Al4N3P in R3m, No. 160; r2SCAN; R(589 nm): 13.63 %; n(589 nm): 2.136; k at 589 nm: 0.240; n(193 nm): 2.709; k at 193 nm: 1.653
ScFeCr2O6 in R3, No. 146; PBEsol (remark: not the ground state); R(589 nm): 24.25 %; n(589 nm): 2.740; k at 589 nm: 0.694; n(193 nm): 1.877; k at 193 nm: 1.393